Calculated properties

1. initially bare bixbyite In<sub>2</sub>O<sub>3</sub>(111) surface after replacement of 0.6 O/nm² with F (2 F per O replaced), 1.78 nm² cell: HSE06//r2SCAN+rVV10 ΔE<sub>vac</sub> vs. the unmodified surface (referenced to the potential deep in the slab) 0.14 eV
2. bilayer of α-In2Se3 (fourfold side down) on α-In2Se3 (fourfold side up) midway between AcBbA BaAcB and AcBbA CbBaC stacking, sites lettered from the bottom, anions in capitals: rev-vdW-DF2 (remark: not checked against measurements; sensitive to the choice of valence shells) energy relative to AcBbA BaAcB stacking 15.60 meV per unit cell, interlayer gap Δz between the interfacial atomic planes 3.172 Å
3. gamma-titanium monohydride (P4<sub>2</sub>/mmc): optB88-vdW//rev-vdW-DF2 (remark: not checked against measurements) enthalpy of formation at 298 K from solid Ti and H<sub>2</sub> gas at 1 bar (harmonic approximation) -0.354 eV atom⁻¹
4. electron-induced heterolytic cleavage TiCl<sub>3</sub>(OSiH<sub>3</sub>) → TiCl<sub>2</sub>(OSiH<sub>3</sub>)⁺ + Cl⁻ in the gas phase: B2GP-PLYP-D3(BJ)//ωB97X-D3(BJ) (remark: not checked against measurements) thermochemical threshold E<sub>th</sub>(0 K) 8.71 eV